Relaxed structures from a DFT study of Mn at the coincidence interface of Ru(0001) with N-terminated WC-type TaN(0001)

They can include metastable forms and reference structures, such as a clean host or a free molecule. Learned potentials proposed many of the starting structures, and made any amorphous part.

A periodic cell (MnN52Ru95Ta39, net moment 2.4 μB), relaxed in r2SCAN with the first 42 atoms held:
187
Lattice="10.8172 0 0 -5.4086 9.368 0 -5.4086 3.1227 22.3276" pbc="T T T"
Ta 5.382 3.135 19.034
Ta -2.513 3.827 19.01
Ta 0.411 4.533 19.034
Ta 3.305 5.283 19.022
Ta -4.585 6.02 19.01
Ta -1.65 6.718 19.01
Ta 1.244 7.453 19.029
Ta -6.669 8.159 19.029
Ta -3.723 8.896 19.034
Ta -0.824 9.621 19.022
Ta -8.732 10.321 19.029
Ta -5.82 11.028 19.022
Ta -2.916 11.767 19.061
N -2.916 5.522 20.111
N -0.888 3.342 20.158
N -5.817 4.856 20.158
N -0.02 6.228 20.165
N -4.975 7.676 20.165
N -2.042 8.367 20.158
N -9.161 12.029 20.165
N 2.049 4.13 20.273
N 2.893 6.957 20.268
N 0.831 9.142 20.268
N -7.063 9.834 20.268
N -4.194 10.517 20.273
N -1.194 11.285 20.273
Ru 2.553 5.537 21.945
Ru -0.228 10.146 21.945
Ru -5.663 10.25 21.945
Ru 3.923 3.107 22.012
Ru 1.165 3.283 22.012
Ru -6.988 7.843 22.005
Ru 1.131 7.888 22.005
Ru -8.298 10.202 22.005
Ru -3.017 10.175 22.012
Ru -4.207 3.129 22.051
Ru -1.509 3.239 22.06
Ru -5.596 5.445 22.06
Ru -2.916 5.522 22.095
Ru -0.198 5.599 22.051
Ru -4.342 7.836 22.051
Ru -1.642 7.881 22.06
Ru -2.915 5.522 1.745
Ru -0.22 0.83 1.791
Ru 2.486 0.838 1.801
Ru 5.209 0.834 1.791
Ru 7.915 0.834 1.756
Ru -1.561 3.181 1.753
Ru 1.145 3.186 1.801
Ru 3.849 3.174 1.801
Ru 6.575 3.17 1.759
Ru -0.214 5.548 1.759
Ru 2.491 5.534 1.791
Ru 5.197 5.52 1.753
Ru -4.289 7.848 1.759
Ru -1.565 7.866 1.753
Ru 1.138 7.877 1.755
Ru 3.835 7.855 1.755
Ru -0.202 2.396 3.904
Ru 2.493 2.398 3.93
Ru 5.197 2.398 3.906
Ru 7.912 2.394 3.899
Ru -1.558 4.742 3.871
Ru 1.142 4.74 3.906
Ru 3.839 4.734 3.905
Ru 6.549 4.736 3.871
Ru -2.919 7.086 3.872
Ru -0.211 7.093 3.899
Ru 2.487 7.085 3.911
Ru 5.189 7.077 3.899
Ru -4.267 9.426 3.907
Ru -1.564 9.434 3.904
Ru 1.146 9.43 3.911
Ru 3.849 9.418 3.912
Ru -1.562 3.181 6.038
Ru 6.558 3.178 6.038
Ru -2.915 5.523 6.035
Ru -0.211 5.53 6.037
Ru 5.198 5.522 6.038
Ru -4.273 7.859 6.038
Ru -1.563 7.865 6.037
Ru 1.139 3.189 6.069
Ru 3.854 3.179 6.069
Ru 2.493 5.532 6.063
Ru 1.143 7.868 6.056
Ru 3.842 7.864 6.056
Ru -5.628 10.202 6.063
Ru -2.92 10.2 6.069
Ru -0.202 10.202 6.063
Ru 2.496 10.203 6.056
Ru -1.572 4.747 8.138
Ru 6.56 4.747 8.138
Ru -2.914 7.072 8.138
Ru -0.212 2.392 8.185
Ru 2.494 2.399 8.197
Ru 5.205 2.386 8.19
Ru 7.906 2.398 8.171
Ru 3.841 4.748 8.186
Ru 1.15 4.754 8.191
Ru -0.211 7.086 8.171
Ru 2.493 7.088 8.207
Ru 5.196 7.081 8.172
Ru -4.282 9.426 8.191
Ru -1.555 9.426 8.186
Ru 1.146 9.424 8.207
Ru 3.843 9.422 8.207
Ru 3.888 3.108 10.227
Ru 6.609 3.14 10.228
Ru -1.483 3.239 10.229
Ru 1.185 3.251 10.23
Ru 5.21 5.424 10.23
Ru -0.205 5.593 10.228
Ru -4.329 7.833 10.229
Ru -1.652 7.903 10.229
Ru -2.996 10.207 10.229
Mn -2.915 5.522 10.297
Ru 2.525 5.479 10.336
Ru 3.862 7.803 10.295
Ru 1.08 7.882 10.294
Ru -0.265 10.2 10.334
Ru -5.598 10.255 10.334
Ru 2.541 10.251 10.295
N 4.189 1.926 12.019
N 2.055 4.104 12.019
N 2.906 6.949 11.983
N 0.818 9.135 11.982
N -7.062 9.85 11.983
N -4.173 10.536 12.019
N 7.038 2.664 12.111
N -0.885 3.349 12.126
N 5.005 4.85 12.126
N -0.008 6.203 12.111
N -4.958 7.698 12.111
N -2.047 8.365 12.126
N -2.915 5.521 12.157
Ta 2.493 2.399 13.224
Ta 1.25 7.451 13.238
Ta -6.67 8.165 13.238
Ta 2.081 10.317 13.238
Ta 5.385 3.128 13.258
Ta -2.515 3.828 13.265
Ta 0.415 4.539 13.259
Ta 3.309 5.284 13.251
Ta -4.582 6.022 13.265
Ta -1.649 6.714 13.266
Ta -3.73 8.898 13.258
Ta -0.825 9.618 13.251
Ta -5.823 11.031 13.251
N -3.754 2.634 14.738
N -0.836 3.341 14.745
N 2.072 4.072 14.727
N 4.973 4.811 14.745
N 0.004 6.24 14.739
N 2.902 6.965 14.712
N -4.998 7.692 14.738
N -2.068 8.413 14.744
N 0.834 9.13 14.711
N -7.075 9.838 14.712
N -4.155 10.566 14.726
N -1.257 11.295 14.727
N -2.916 5.522 14.756
Ta 2.492 2.399 16.142
Ta 5.398 3.123 16.142
Ta -2.502 3.835 16.139
Ta 0.413 4.553 16.142
Ta 3.318 5.282 16.138
Ta -4.585 6.006 16.139
Ta -1.662 6.724 16.139
Ta 1.245 7.444 16.135
Ta -6.662 8.164 16.135
Ta -3.742 8.889 16.142
Ta -0.833 9.611 16.138
Ta 2.077 10.325 16.135
Ta -5.825 11.041 16.138
N -3.752 2.634 17.538
N -0.832 3.341 17.536
N 4.971 4.808 17.536
N -2.916 5.522 17.521
N 0.003 6.242 17.538
N -4.999 7.689 17.538
N -2.069 8.416 17.536
N 2.07 4.071 17.56
N 2.898 6.964 17.555
N 0.835 9.133 17.555
N -7.073 9.836 17.555
N -4.152 10.565 17.56
N -1.257 11.297 17.559

A periodic cell (MnN52Ru95Ta39, net moment 2.7 μB), relaxed in r2SCAN with the first 42 atoms held:
187
Lattice="10.8172 0 0 -5.4086 9.368 0 -5.4086 3.1227 22.3276" pbc="T T T"
Ta 5.382 3.135 19.034
Ta -2.513 3.827 19.01
Ta 0.411 4.533 19.034
Ta 3.305 5.283 19.022
Ta -4.585 6.02 19.01
Ta -1.65 6.718 19.01
Ta 1.244 7.453 19.029
Ta -6.669 8.159 19.029
Ta -3.723 8.896 19.034
Ta -0.824 9.621 19.022
Ta -8.732 10.321 19.029
Ta -5.82 11.028 19.022
Ta -2.916 11.767 19.061
N -2.916 5.522 20.111
N -0.888 3.342 20.158
N -5.817 4.856 20.158
N -0.02 6.228 20.165
N -4.975 7.676 20.165
N -2.042 8.367 20.158
N -9.161 12.029 20.165
N 2.049 4.13 20.273
N 2.893 6.957 20.268
N 0.831 9.142 20.268
N -7.063 9.834 20.268
N -4.194 10.517 20.273
N -1.194 11.285 20.273
Ru 2.553 5.537 21.945
Ru -0.228 10.146 21.945
Ru -5.663 10.25 21.945
Ru 3.923 3.107 22.012
Ru 1.165 3.283 22.012
Ru -6.988 7.843 22.005
Ru 1.131 7.888 22.005
Ru -8.298 10.202 22.005
Ru -3.017 10.175 22.012
Ru -4.207 3.129 22.051
Ru -1.509 3.239 22.06
Ru -5.596 5.445 22.06
Ru -2.916 5.522 22.095
Ru -0.198 5.599 22.051
Ru -4.342 7.836 22.051
Ru -1.642 7.881 22.06
Ru -2.915 5.525 1.736
Ru -0.219 0.832 1.79
Ru 2.488 0.839 1.802
Ru 5.209 0.837 1.792
Ru 7.916 0.834 1.754
Ru -1.559 3.183 1.753
Ru 1.145 3.187 1.801
Ru 3.85 3.175 1.801
Ru 6.573 3.172 1.759
Ru -0.213 5.55 1.761
Ru 2.492 5.536 1.789
Ru 5.199 5.519 1.762
Ru -4.286 7.849 1.76
Ru -1.567 7.867 1.756
Ru 1.142 7.879 1.755
Ru 3.834 7.854 1.75
Ru -0.201 2.4 3.902
Ru 2.494 2.401 3.929
Ru 5.199 2.403 3.916
Ru 7.914 2.397 3.886
Ru -1.556 4.746 3.867
Ru 1.142 4.743 3.904
Ru 3.842 4.739 3.908
Ru 6.552 4.74 3.872
Ru -2.918 7.088 3.88
Ru -0.209 7.097 3.89
Ru 2.489 7.087 3.92
Ru 5.189 7.079 3.891
Ru -4.264 9.428 3.907
Ru -1.562 9.436 3.907
Ru 1.148 9.435 3.91
Ru 3.851 9.42 3.906
Ru -1.559 3.19 6.041
Ru 6.559 3.183 6.04
Ru -2.911 5.529 6.019
Ru -0.21 5.538 6.042
Ru -4.267 7.865 6.038
Ru -1.563 7.868 6.047
Ru 3.845 7.871 6.047
Ru 2.499 10.207 6.048
Ru 1.142 3.194 6.067
Ru 3.857 3.182 6.064
Ru 2.495 5.537 6.061
Ru 5.202 5.528 6.06
Ru 1.148 7.875 6.056
Ru -5.624 10.208 6.061
Ru -2.916 10.207 6.068
Ru -0.201 10.213 6.067
Ru 6.553 4.748 8.143
Ru -1.557 4.756 8.141
Ru -0.207 2.402 8.185
Ru 2.498 2.409 8.194
Ru 5.209 2.406 8.204
Ru 7.908 2.399 8.158
Ru 1.152 4.767 8.19
Ru 3.847 4.76 8.18
Ru -2.923 7.085 8.151
Ru -0.2 7.099 8.163
Ru 2.504 7.092 8.207
Ru 5.189 7.086 8.177
Ru -4.277 9.438 8.186
Ru -1.55 9.435 8.188
Ru 1.149 9.437 8.2
Ru 3.852 9.431 8.194
Ru 3.866 3.107 10.247
Ru 6.647 3.129 10.226
Ru -1.489 3.25 10.224
Ru 1.198 3.265 10.228
Ru -2.906 5.527 10.194
Ru -0.208 5.619 10.219
Ru -4.314 7.851 10.229
Ru -1.65 7.902 10.226
Ru -2.987 10.221 10.218
Mn 5.209 5.429 10.326
Ru 3.855 7.845 10.301
Ru 1.092 7.901 10.284
Ru -0.255 10.213 10.339
Ru -5.59 10.267 10.338
Ru 2.555 10.251 10.275
Ru 2.531 5.504 10.355
N 4.188 1.921 12.018
N 2.048 4.104 12.017
N 2.902 6.936 11.98
N 0.812 9.126 11.986
N -7.067 9.838 11.977
N -4.181 10.53 12.017
N 7.026 2.661 12.121
N -0.887 3.344 12.125
N 5.013 4.832 12.114
N -0.018 6.184 12.119
N -4.973 7.664 12.1
N -2.054 8.355 12.125
N -2.927 5.516 12.164
Ta 2.49 2.392 13.221
Ta 3.313 5.275 13.249
Ta 1.246 7.441 13.235
Ta -6.673 8.156 13.239
Ta -3.741 8.889 13.249
Ta 2.075 10.308 13.236
Ta -5.827 11.021 13.25
Ta 5.379 3.121 13.267
Ta -2.518 3.82 13.261
Ta 0.413 4.528 13.266
Ta -4.589 6.011 13.279
Ta -1.653 6.708 13.264
Ta -0.831 9.608 13.25
N -3.757 2.628 14.742
N -0.838 3.336 14.746
N 2.071 4.066 14.727
N 4.97 4.804 14.746
N 0.002 6.234 14.74
N 2.9 6.958 14.71
N -5.003 7.687 14.737
N -2.073 8.409 14.743
N 0.832 9.123 14.711
N -7.079 9.833 14.71
N -4.159 10.558 14.724
N -1.26 11.288 14.728
N -2.917 5.516 14.759
Ta 2.49 2.394 16.142
Ta 5.396 3.117 16.144
Ta -2.503 3.83 16.139
Ta 0.412 4.549 16.143
Ta 3.316 5.277 16.139
Ta -4.586 6.002 16.141
Ta -1.665 6.72 16.139
Ta 1.243 7.44 16.134
Ta -6.664 8.16 16.135
Ta -3.745 8.885 16.14
Ta -0.835 9.606 16.137
Ta 2.075 10.32 16.135
Ta -5.828 11.036 16.138
N -3.752 2.631 17.539
N -0.834 3.338 17.536
N 4.969 4.805 17.537
N -2.917 5.519 17.522
N 0.002 6.24 17.539
N -5.001 7.687 17.538
N -2.071 8.414 17.535
N 2.069 4.067 17.56
N 2.897 6.961 17.555
N 0.833 9.13 17.555
N -7.074 9.834 17.555
N -4.154 10.562 17.559
N -1.259 11.294 17.56

A periodic cell (MnN52Ru95Ta39, net moment 2 μB), relaxed in r2SCAN with the first 42 atoms held:
187
Lattice="10.8172 0 0 -5.4086 9.368 0 -5.4086 3.1227 22.3276" pbc="T T T"
Ta 5.382 3.135 19.034
Ta -2.513 3.827 19.01
Ta 0.411 4.533 19.034
Ta 3.305 5.283 19.022
Ta -4.585 6.02 19.01
Ta -1.65 6.718 19.01
Ta 1.244 7.453 19.029
Ta -6.669 8.159 19.029
Ta -3.723 8.896 19.034
Ta -0.824 9.621 19.022
Ta -8.732 10.321 19.029
Ta -5.82 11.028 19.022
Ta -2.916 11.767 19.061
N -2.916 5.522 20.111
N -0.888 3.342 20.158
N -5.817 4.856 20.158
N -0.02 6.228 20.165
N -4.975 7.676 20.165
N -2.042 8.367 20.158
N -9.161 12.029 20.165
N 2.049 4.13 20.273
N 2.893 6.957 20.268
N 0.831 9.142 20.268
N -7.063 9.834 20.268
N -4.194 10.517 20.273
N -1.194 11.285 20.273
Ru 2.553 5.537 21.945
Ru -0.228 10.146 21.945
Ru -5.663 10.25 21.945
Ru 3.923 3.107 22.012
Ru 1.165 3.283 22.012
Ru -6.988 7.843 22.005
Ru 1.131 7.888 22.005
Ru -8.298 10.202 22.005
Ru -3.017 10.175 22.012
Ru -4.207 3.129 22.051
Ru -1.509 3.239 22.06
Ru -5.596 5.445 22.06
Ru -2.916 5.522 22.095
Ru -0.198 5.599 22.051
Ru -4.342 7.836 22.051
Ru -1.642 7.881 22.06
Ru -2.915 5.523 1.737
Ru -0.221 0.832 1.792
Ru 2.488 0.839 1.8
Ru 5.209 0.836 1.79
Ru 7.918 0.833 1.754
Ru -1.559 3.184 1.757
Ru 1.146 3.189 1.8
Ru 3.85 3.175 1.801
Ru 6.574 3.172 1.759
Ru -0.213 5.549 1.761
Ru 2.491 5.534 1.789
Ru 5.199 5.519 1.753
Ru -4.288 7.851 1.764
Ru -1.566 7.868 1.754
Ru 1.141 7.88 1.757
Ru 3.835 7.858 1.755
Ru -0.201 2.402 3.901
Ru 2.496 2.402 3.932
Ru 5.199 2.402 3.906
Ru 7.914 2.398 3.884
Ru -1.557 4.746 3.869
Ru 1.143 4.744 3.906
Ru 3.841 4.738 3.906
Ru 6.552 4.738 3.869
Ru -2.918 7.09 3.869
Ru -0.208 7.098 3.886
Ru 2.488 7.087 3.907
Ru 5.191 7.078 3.884
Ru -4.264 9.427 3.904
Ru -1.564 9.436 3.905
Ru 1.147 9.434 3.906
Ru 3.851 9.42 3.923
Ru -1.558 3.187 6.045
Ru 6.562 3.185 6.044
Ru -2.913 5.527 6.019
Ru -0.21 5.536 6.04
Ru 5.203 5.526 6.043
Ru -4.271 7.866 6.046
Ru -1.563 7.869 6.039
Ru 3.84 7.872 6.042
Ru -5.625 10.205 6.046
Ru 2.503 10.207 6.041
Ru 1.141 3.194 6.069
Ru 3.857 3.185 6.068
Ru 2.495 5.537 6.065
Ru 1.148 7.875 6.053
Ru -2.919 10.205 6.068
Ru -0.202 10.209 6.063
Ru 6.558 4.745 8.144
Ru -1.558 4.753 8.141
Ru -2.915 7.087 8.142
Ru -0.211 2.396 8.186
Ru 2.499 2.409 8.194
Ru 5.211 2.394 8.194
Ru 7.917 2.402 8.16
Ru 1.152 4.763 8.195
Ru 3.845 4.753 8.192
Ru -0.2 7.099 8.161
Ru 2.492 7.093 8.206
Ru 5.197 7.094 8.165
Ru -4.287 9.429 8.193
Ru -1.554 9.434 8.189
Ru 1.146 9.429 8.2
Mn 3.837 9.421 8.22
Ru 3.887 3.115 10.23
Ru 6.636 3.14 10.222
Ru -1.481 3.251 10.221
Ru 1.193 3.253 10.229
Ru 5.222 5.431 10.231
Ru -2.91 5.528 10.19
Ru -0.212 5.619 10.222
Ru -4.33 7.825 10.223
Ru -1.648 7.905 10.224
Ru -2.984 10.223 10.217
Ru 2.533 5.489 10.342
Ru 3.864 7.812 10.303
Ru 1.088 7.9 10.283
Ru -0.268 10.206 10.341
Ru 2.565 10.242 10.277
Ru -5.587 10.282 10.395
N 4.192 1.921 12.021
N 2.053 4.098 12.02
N 2.909 6.942 11.987
N 0.82 9.131 11.984
N -7.05 9.84 11.969
N -4.188 10.527 12.019
N 7.027 2.67 12.117
N -0.886 3.352 12.129
N 5.007 4.841 12.126
N -0.013 6.188 12.118
N -4.958 7.695 12.113
N -2.05 8.359 12.127
N -2.916 5.52 12.163
Ta 2.492 2.394 13.221
Ta 1.25 7.446 13.236
Ta -6.671 8.159 13.242
Ta 2.081 10.312 13.234
Ta 5.38 3.123 13.266
Ta -2.516 3.82 13.261
Ta 0.418 4.532 13.266
Ta 3.309 5.279 13.253
Ta -4.586 6.02 13.263
Ta -1.649 6.712 13.266
Ta -3.732 8.894 13.262
Ta -0.826 9.613 13.251
Ta -5.826 11.03 13.258
N -3.755 2.63 14.739
N -0.837 3.338 14.747
N 2.072 4.068 14.729
N 4.972 4.808 14.746
N 0.004 6.237 14.741
N 2.901 6.962 14.713
N -4.999 7.689 14.74
N -2.069 8.41 14.746
N 0.834 9.127 14.71
N -7.078 9.835 14.711
N -4.157 10.563 14.728
N -1.259 11.29 14.728
N -2.917 5.519 14.757
Ta 2.492 2.396 16.143
Ta 5.397 3.12 16.143
Ta -2.503 3.832 16.139
Ta 0.413 4.551 16.144
Ta 3.318 5.279 16.139
Ta -4.585 6.004 16.139
Ta -1.663 6.722 16.14
Ta 1.245 7.442 16.135
Ta -6.663 8.162 16.136
Ta -3.743 8.887 16.143
Ta -0.833 9.608 16.138
Ta 2.076 10.323 16.134
Ta -5.826 11.039 16.14
N -3.752 2.632 17.539
N -0.834 3.34 17.536
N 4.97 4.807 17.536
N -2.917 5.52 17.521
N 0.003 6.241 17.539
N -5 7.687 17.538
N -2.069 8.415 17.536
N 2.07 4.069 17.56
N 2.898 6.963 17.556
N 0.834 9.132 17.555
N -7.074 9.835 17.556
N -4.153 10.564 17.561
N -1.258 11.295 17.56

A slab (MnN52Ru96Ta39, net moment 0.5 μB), relaxed in r2SCAN with the first 42 atoms held:
188
Lattice="10.8172 0 0 -5.4086 9.368 0 0 0 33.39" pbc="T T F"
Ta 4.583 0.255 13.347
Ta -0.413 1.661 13.347
Ta 8.302 3.828 13.335
Ta 3.303 5.285 13.347
Ta 6.23 6.021 13.335
Ta -1.652 6.719 13.335
Ta 7.492 0.954 13.354
Ta 2.491 2.4 13.387
Ta 5.381 3.136 13.359
Ta 0.409 4.535 13.359
Ta 1.243 7.454 13.354
Ta 4.147 8.16 13.354
Ta -3.725 8.898 13.359
N -2.918 5.523 14.436
N 7.064 2.662 14.49
N -0.89 3.343 14.483
N 4.998 4.857 14.483
N -0.022 6.229 14.49
N 5.84 7.677 14.49
N -2.044 8.369 14.483
N 9.161 0.468 14.593
N 1.214 1.15 14.598
N 4.213 1.919 14.598
N 2.047 4.132 14.598
N 2.891 6.958 14.593
N 0.83 9.143 14.593
Ru 2.39 0.808 16.337
Ru 5.179 0.779 16.27
Ru 7.926 0.835 16.33
Ru -0.256 0.883 16.27
Ru 3.921 3.108 16.337
Ru 1.163 3.284 16.337
Ru 2.551 5.538 16.27
Ru 3.827 7.844 16.33
Ru 1.129 7.889 16.33
Ru 6.608 3.131 16.376
Ru -1.511 3.24 16.385
Ru 5.219 5.446 16.385
Ru -2.918 5.523 16.42
Ru -0.2 5.601 16.376
Ru -4.344 7.837 16.376
Ru -1.644 7.882 16.385
Mn 3.735 3.603 5.4
N 4.137 2.002 6.433
N 2.149 4.058 6.433
N 4.925 4.752 6.427
N 9.148 0.485 6.491
N 1.232 1.181 6.521
N 7.088 2.646 6.514
N -0.818 3.348 6.482
N -2.933 5.518 6.482
N 0.007 6.238 6.49
N 2.894 6.988 6.516
N 5.794 7.682 6.484
N -2.087 8.424 6.49
N 0.833 9.156 6.487
Ta 4.564 0.254 7.531
Ta 7.472 0.955 7.487
Ta -0.422 1.695 7.487
Ta 8.335 3.875 7.486
Ta 0.431 4.559 7.531
Ta 6.223 5.992 7.522
Ta -1.67 6.725 7.493
Ta 1.204 7.445 7.499
Ta 4.164 8.162 7.484
Ta -3.732 8.855 7.498
Ta 2.45 2.355 7.591
Ta 5.462 3.108 7.583
Ta 3.303 5.343 7.584
N 9.147 0.476 9.081
N 1.253 1.208 9.118
N 4.153 1.916 9.076
N 7.053 2.637 9.109
N -0.832 3.373 9.082
N 2.069 4.081 9.076
N 4.989 4.806 9.067
N -2.923 5.526 9.081
N -0.001 6.236 9.089
N 2.909 6.955 9.112
N 5.832 7.677 9.082
N -2.079 8.412 9.09
N 0.812 9.12 9.086
Ta 4.572 0.239 10.466
Ta 7.483 0.957 10.463
Ta -0.42 1.677 10.464
Ta 2.49 2.4 10.492
Ta 5.4 3.122 10.476
Ta 8.315 3.84 10.453
Ta 0.408 4.559 10.466
Ta 3.32 5.282 10.477
Ta 6.236 6.005 10.454
Ta -1.667 6.724 10.452
Ta 1.242 7.444 10.466
Ta 4.157 8.165 10.462
Ta -3.745 8.887 10.466
N -2.917 5.521 11.845
N 9.152 0.469 11.886
N 1.25 1.195 11.896
N 4.152 1.928 11.897
N 7.07 2.635 11.869
N -0.836 3.343 11.863
N 2.066 4.074 11.897
N 4.973 4.81 11.868
N -0.002 6.245 11.868
N 2.898 6.968 11.89
N 5.816 7.686 11.867
N -2.073 8.415 11.864
N 0.832 9.135 11.888
Ru 1.137 1.635 18.403
Ru 3.83 1.611 18.403
Ru 6.527 1.604 18.411
Ru 9.247 1.621 18.406
Ru -0.201 3.958 18.439
Ru 2.504 3.956 18.403
Ru 5.185 3.953 18.439
Ru 1.161 6.295 18.411
Ru 3.846 6.306 18.406
Ru -0.213 8.642 18.406
Ru 2.49 8.646 18.39
Ru -2.922 8.659 18.439
Ru 5.191 8.67 18.411
Ru 7.893 3.961 18.452
Ru -1.562 6.298 18.452
Ru 6.549 6.31 18.452
Ru -0.216 0.849 20.541
Ru 5.187 0.832 20.542
Ru 7.896 0.84 20.529
Ru 2.5 5.519 20.542
Ru 1.138 7.861 20.53
Ru 3.845 7.866 20.53
Ru 2.482 0.842 20.565
Ru -1.567 3.186 20.558
Ru 1.146 3.186 20.566
Ru 3.843 3.171 20.566
Ru 6.55 3.175 20.559
Ru -2.918 5.523 20.572
Ru -0.211 5.528 20.559
Ru 5.2 5.52 20.559
Ru -4.277 7.865 20.559
Ru -1.57 7.861 20.558
Ru 1.136 1.619 22.712
Ru 3.843 1.62 22.712
Ru 6.547 1.617 22.706
Ru 9.249 1.616 22.702
Ru -0.214 3.962 22.706
Ru 2.489 3.964 22.712
Ru 5.193 3.962 22.706
Ru 7.897 3.96 22.71
Ru -1.565 6.305 22.711
Ru 1.139 6.307 22.706
Ru 3.839 6.307 22.702
Ru 6.544 6.306 22.71
Ru -2.919 8.648 22.706
Ru -0.211 8.648 22.703
Ru 2.489 8.646 22.693
Ru 5.19 8.647 22.706
Ru -0.218 0.839 24.835
Ru 2.487 0.84 24.841
Ru 5.193 0.839 24.835
Ru 7.897 0.838 24.835
Ru -1.567 3.18 24.837
Ru 1.136 3.181 24.84
Ru 3.84 3.181 24.84
Ru 6.543 3.18 24.839
Ru -2.921 5.524 24.841
Ru -0.215 5.523 24.839
Ru 2.488 5.524 24.835
Ru 5.19 5.523 24.837
Ru -4.274 7.867 24.839
Ru -1.568 7.867 24.838
Ru 1.137 7.867 24.835
Ru 3.838 7.866 24.835
Ru 1.138 1.621 26.887
Ru 3.84 1.622 26.887
Ru 6.547 1.618 26.884
Ru 9.249 1.619 26.884
Ru -0.214 3.963 26.883
Ru 2.488 3.962 26.887
Ru 5.192 3.96 26.883
Ru 7.898 3.96 26.881
Ru -1.566 6.306 26.881
Ru 1.137 6.308 26.884
Ru 3.84 6.305 26.884
Ru 6.543 6.305 26.882
Ru -2.922 8.648 26.884
Ru -0.215 8.647 26.884
Ru 2.489 8.646 26.881
Ru 5.19 8.646 26.884
